DFT results

Task: estimate the r2SCAN ΔSCF on r2SCAN+rVV10 geometries result for a Cl atom (in Cl5Si2; bonded to Si; Cl-Si 2.08 Å) of reacted Si2Cl6 (split into Cl5Si2 (on Ge) and Cl (on Ge)) on clean Ge(100)-p(2×2) with buckled dimers (adsorption density 0.78 nm⁻²) (remark: not checked against measurements; other products may be lower).
Answer: core-level Cl 2p3/2 binding-energy shift (relative to Cl bonded to Si in gaseous Si2Cl6) -1.55 eV, initial-state part of the Cl 2p3/2 shift (relative to Cl bonded to Si in gaseous Si2Cl6) 0.27 eV and final-state (screening) part of the Cl 2p3/2 shift (relative to Cl bonded to Si in gaseous Si2Cl6) -1.82 eV

Q: What does PBEsol ΔSCF on r2SCAN+rVV10 geometries give for a Cl atom (bonded to 3 La of the surface) of reacted SiCl4 (split into Cl3Si (on La and O) and Cl (on La)) on unfunctionalized (0001) face of hexagonal La2O3 (adsorption density 0.83 nm⁻²) (remark: not checked against measurements; other products may be lower; a little less sure, as it converged slowly)?
A: The core-level Cl 2p3/2 binding-energy shift (relative to Cl bonded to Si in gaseous SiCl4) is -4.30 eV.

Q: What does r2SCAN ΔSCF on r2SCAN+rVV10 geometries give for a Cl atom (bonded to In of the surface) of the adsorbed product of the step MoO2Cl2 → MoO2Cl* + Cl* on InAs(110) (clean surface) (adsorption density 0.64 nm⁻²) (remark: not checked against measurements; the product may have lower forms)?
A: The core-level Cl 2p3/2 binding-energy shift (relative to Cl bonded to Mo in gaseous MoO2Cl2) is -4.08 eV, the initial-state part of the Cl 2p3/2 shift (relative to Cl bonded to Mo in gaseous MoO2Cl2) is -2.24 eV and the final-state (screening) part of the Cl 2p3/2 shift (relative to Cl bonded to Mo in gaseous MoO2Cl2) is -1.84 eV.

Q: What does PBEsol ΔSCF on r2SCAN+rVV10 geometries give for a Cl atom (bonded to 3 Cu of the surface) of the adsorbed product of the step BCl3 → BCl2* + Cl* on bare Cu(111) (coverage 1.14 per nm²) (remark: not checked against measurements; the product may have lower forms)?
A: The core-level Cl 2p3/2 binding-energy shift (relative to Cl bonded to B in gaseous BCl3, after adding the adsorbate-free surface's work function) is -3.51 eV.

Task: estimate the RPBE ΔSCF on r2SCAN+rVV10 geometries result for a Cl atom (in Cl2Ge; bonded to Ge, and to Ta of the surface; one of 2 alike) of reacted GeCl4 (split into Cl2Ge (on Ta) and 2 × Cl (on Ta)) on clean (100) facet of the cubic polymorph of TaN (distorted structure) (adsorption density 0.65 nm⁻²) (remark: not checked against measurements; the thin slab distorts; the surface is metastable, as it has a lower form; the slab is probably too thin, so it may be 0.4 eV off; other products may be lower).
Answer: core-level Cl 2p3/2 binding-energy shift (relative to Cl bonded to Ge in gaseous GeCl4, after adding the adsorbate-free surface's work function) -4.31 eV

Task: estimate the r2SCAN ΔSCF on r2SCAN+rVV10 geometries result for a Cl atom (in ClMoO2; bonded to Mo, and to Zn of the surface) of reacted MoO2Cl2 (split into ClMoO2 (on O and Zn) and Cl (on Zn)) on ZnO(10-10) (wurtzite, clean surface) (adsorption density 0.75 nm⁻²) (remark: not checked against measurements; other products may be lower).
Answer: core-level Cl 2p3/2 binding-energy shift (relative to Cl bonded to Mo in gaseous MoO2Cl2) -2.69 eV, initial-state part of the Cl 2p3/2 shift (relative to Cl bonded to Mo in gaseous MoO2Cl2) -1.41 eV and final-state (screening) part of the Cl 2p3/2 shift (relative to Cl bonded to Mo in gaseous MoO2Cl2) -1.28 eV

Task: estimate the PBEsol ΔSCF on r2SCAN+rVV10 geometries result for a Cl atom (bonded to Mo, and to Ti of the surface; one of 3 alike) of intact adsorbed MoOCl4 on bare TiN(100) (coverage 0.86 per nm²) (remark: not checked against measurements; partly dissociated, with a bond stretched by over 18%; may be in another magnetic state).
Answer: core-level Cl 2p3/2 binding-energy shift (relative to Cl bonded to Mo in gaseous MoOCl4, after adding the adsorbate-free surface's work function) -4.22 eV

Q: What does r2SCAN ΔSCF on r2SCAN+rVV10 geometries give for a Cl atom (bonded to Ge) of intact adsorbed GeCl4 on pristine Ir(111) (adsorption density 0.98 nm⁻²) (remark: not checked against measurements; partly dissociated, with a bond stretched by over 18%; at best metastable, as a reacted form is lower; a charge-transfer final state, so the main line may lie higher)?
A: The core-level Cl 2p3/2 binding-energy shift (relative to Cl bonded to Ge in gaseous GeCl4, after adding the adsorbate-free surface's work function) is -2.82 eV and the final-state (screening) part of the Cl 2p3/2 shift (relative to Cl bonded to Ge in gaseous GeCl4, after adding the adsorbate-free surface's work function) is -2.55 eV.

Task: estimate the r2SCAN ΔSCF on r2SCAN+rVV10 geometries result for a Cl atom (bonded to Zr, and to 2 Co of the surface; one of 2 alike) of intact adsorbed ZrCl4 on pristine Co(0001) (adsorption density 1.19 nm⁻²) (remark: not checked against measurements).
Answer: core-level Cl 2p3/2 binding-energy shift (relative to Cl bonded to Zr in gaseous ZrCl4, after adding the adsorbate-free surface's work function) -2.03 eV, initial-state part of the Cl 2p3/2 shift (relative to Cl bonded to Zr in gaseous ZrCl4, after adding the adsorbate-free surface's work function) 0.64 eV and final-state (screening) part of the Cl 2p3/2 shift (relative to Cl bonded to Zr in gaseous ZrCl4, after adding the adsorbate-free surface's work function) -2.67 eV

Task: estimate the r2SCAN ΔSCF on r2SCAN+rVV10 geometries result for a Cl atom (bonded to Cl, and to Al of the surface) of intact adsorbed Cl2 on amorphous Al2O3 with 7.2 F per nm² (coverage 0.90 per nm²) (remark: not checked against measurements; one small patch, and a learned potential made the glass; the surface is metastable, as it has a lower form; less sure, as electrons probably drifted into a level that the hole pulls down).
Answer: core-level Cl 2p3/2 binding-energy shift (relative to Cl bonded to Cl in gaseous Cl2) -0.06 eV and final-state (screening) part of the Cl 2p3/2 shift (relative to Cl bonded to Cl in gaseous Cl2) -1.56 eV

Q: What does r2SCAN ΔSCF on r2SCAN+rVV10 geometries give for a Cl atom (in Cl3W; bonded to W) of reacted WCl5 (split into Cl3W (on Si) and 2 × Cl (on Si)) on clean Si(100)-p(2×2) with buckled dimers (adsorption density 0.85 nm⁻²) (remark: not checked against measurements; other products may be lower; less sure, as electrons probably drifted into a level that the hole pulls down)?
A: The core-level Cl 2p3/2 binding-energy shift (relative to Cl bonded to H in gaseous HCl) is -3.49 eV and the final-state (screening) part of the Cl 2p3/2 shift (relative to Cl bonded to H in gaseous HCl) is -3.68 eV.

Task: estimate the r2SCAN ΔSCF on r2SCAN+rVV10 geometries result for a Cl atom (bonded to 2 Zr of the surface) of reacted SiMe3Cl (split into C3H9Si (on O) and Cl (on Zr)) on clean (001)-oriented monoclinic ZrO2 surface (adsorption density 0.93 nm⁻²) (remark: not checked against measurements; the surface is metastable, as it has a lower form; other products may be lower).
Answer: core-level Cl 2p3/2 binding-energy shift (relative to Cl bonded to Si in gaseous SiMe3Cl) -1.22 eV, initial-state part of the Cl 2p3/2 shift (relative to Cl bonded to Si in gaseous SiMe3Cl) 0.42 eV and final-state (screening) part of the Cl 2p3/2 shift (relative to Cl bonded to Si in gaseous SiMe3Cl) -1.64 eV

Task: estimate the HSE06 ΔSCF on r2SCAN+rVV10 geometries result for a Cl atom (bonded to 2 Hf of the surface) of reacted SiH3Cl (split into SiH3 (on O) and Cl (on Hf)) on clean (-111)-oriented monoclinic HfO2 surface (adsorption density 0.76 nm⁻²) (remark: not checked against measurements; other products may be lower).
Answer: core-level Cl 2p3/2 binding-energy shift (relative to Cl bonded to Si in gaseous SiH3Cl) -2.82 eV

Q: What does PBEsol ΔSCF on r2SCAN+rVV10 geometries give for a Cl atom (bonded to B; accepting an H bond from O; one of 3 alike) of intact adsorbed BCl3 on α-quartz SiO2(10-10) with 7.6 vicinal silanols per nm² (coverage 0.76 per nm²) (remark: not checked against measurements)?
A: The core-level Cl 2p3/2 binding-energy shift (relative to Cl bonded to B in gaseous BCl3) is -1.86 eV.

Q: What does r2SCAN ΔSCF on r2SCAN+rVV10 geometries give for a Cl atom (bonded to W) of intact adsorbed WCl5 on clean C54-TiSi2(001) (adsorption density 0.64 nm⁻²) (remark: not checked against measurements; the thin slab distorts; the surface is metastable, as it has a lower form; at best metastable, as a reacted form is lower; a charge-transfer final state, so the main line may lie higher)?
A: The core-level Cl 2p3/2 binding-energy shift (relative to Cl bonded to H in gaseous HCl, after adding the adsorbate-free surface's work function) is -6.28 eV and the final-state (screening) part of the Cl 2p3/2 shift (relative to Cl bonded to H in gaseous HCl, after adding the adsorbate-free surface's work function) is -3.57 eV.

Task: estimate the HSE06 ΔSCF on r2SCAN+rVV10 geometries result for a Cl atom (bonded to Si, and to Si of the surface; Cl-Si 2.48 Å, Cl-surface Si 2.08 Å) of intact adsorbed Si2Cl6 on bare (0001) β-Si3N4 (adsorption density 0.67 nm⁻²) (remark: not checked against measurements; the surface is metastable, as it has a lower form; partly dissociated, with a bond stretched by over 18%; at best metastable, as a reacted form is lower).
Answer: core-level Cl 2p3/2 binding-energy shift (relative to Cl bonded to Si in gaseous Si2Cl6) -0.99 eV

Q: What does HSE06 ΔSCF on r2SCAN+rVV10 geometries give for a Cl atom (in Cl3Ti; bonded to Ti; Cl-Ti 2.27 Å) of the adsorbed product of the step TiCl4 → TiCl3* + Cl* on bare MgO(100) (coverage 0.71 per nm²) (remark: not checked against measurements; the product may have lower forms)?
A: The core-level Cl 2p3/2 binding-energy shift (relative to Cl bonded to Ti in gaseous TiCl4) is -3.34 eV.

Q: What does HSE06 ΔSCF on r2SCAN+rVV10 geometries give for a Cl atom (in Cl3Si; bonded to Si, and to Zn of the surface) of reacted SiCl4 (split into Cl3Si (on S and Zn) and Cl (on Zn)) on bare zinc-blende ZnS(110) (adsorption density 0.82 nm⁻²) (remark: not checked against measurements; other products may be lower)?
A: The core-level Cl 2p3/2 binding-energy shift (relative to Cl bonded to Si in gaseous SiCl4) is -1.50 eV.

Task: estimate the PBEsol ΔSCF on r2SCAN+rVV10 geometries result for a Cl atom (bonded to Hf) of intact adsorbed HfCl4 on hydroxylated anatase TiO2(001), with 4.7 terminal OH per nm² (coverage 0.78 per nm²) (remark: not checked against measurements; the real surface's full reconstruction is left out).
Answer: core-level Cl 2p3/2 binding-energy shift (relative to Cl bonded to Hf in gaseous HfCl4) -2.01 eV

Q: What does PBEsol ΔSCF on r2SCAN+rVV10 geometries give for a Cl atom (bonded to Mo, and to 2 Rh of the surface; one of 2 alike) of intact adsorbed MoOCl4 on pristine Rh(111) (adsorption density 1.01 nm⁻²) (remark: not checked against measurements; at best metastable, as a reacted form is lower)?
A: The core-level Cl 2p3/2 binding-energy shift (relative to Cl bonded to Mo in gaseous MoOCl4, after adding the adsorbate-free surface's work function) is -1.53 eV.

Task: estimate the PBEsol ΔSCF on r2SCAN+rVV10 geometries result for a Cl atom (bonded to P; one of 3 alike) of intact adsorbed PCl3 on H-covered Ru(0001) (θ = 1 ML, fcc sites) (adsorption density 0.99 nm⁻²) (remark: not checked against measurements).
Answer: core-level Cl 2p3/2 binding-energy shift (relative to Cl bonded to P in gaseous PCl3, after adding the adsorbate-free surface's work function) -2.03 eV

Q: What does PBEsol ΔSCF on r2SCAN+rVV10 geometries give for a Cl atom (in C3H7Cl2Si; bonded to Si, and to Cu of the surface) of reacted Si(nPr)Cl3 (split into C3H7Cl2Si (on Cu and O) and Cl (on Cu)) on Cu2O(111) (clean surface) (adsorption density 0.81 nm⁻²) (remark: not checked against measurements; another termination may be more stable; the surface is metastable, as it has a lower form; includes a rearrangement of the slab; other products may be lower)?
A: The core-level Cl 2p3/2 binding-energy shift (relative to Cl bonded to Si in gaseous Si(nPr)Cl3) is -0.58 eV.

Q: What does r2SCAN ΔSCF on r2SCAN+rVV10 geometries give for a Cl atom (bonded to Si) of intact adsorbed SiHCl3 on pristine Al(111) (adsorption density 0.91 nm⁻²) (remark: not checked against measurements; partly dissociated, with a bond stretched by over 18%; at best metastable, as a reacted form is lower; a charge-transfer final state, so the main line may lie higher)?
A: The core-level Cl 2p3/2 binding-energy shift (relative to Cl bonded to Si in gaseous SiHCl3, after adding the adsorbate-free surface's work function) is -3.33 eV and the final-state (screening) part of the Cl 2p3/2 shift (relative to Cl bonded to Si in gaseous SiHCl3, after adding the adsorbate-free surface's work function) is -2.29 eV.

Task: estimate the PBEsol ΔSCF on r2SCAN+rVV10 geometries result for a Cl atom (in Cl2Hf; bonded to Hf, and to 2 Ti of the surface; one of 2 alike) of reacted HfCl4 (split into Cl2Hf (on Ti) and 2 × Cl (on Ti)) on pristine Ti(0001) (adsorption density 0.84 nm⁻²) (remark: not checked against measurements; other products may be lower).
Answer: core-level Cl 2p3/2 binding-energy shift (relative to Cl bonded to Hf in gaseous HfCl4, after adding the adsorbate-free surface's work function) -1.87 eV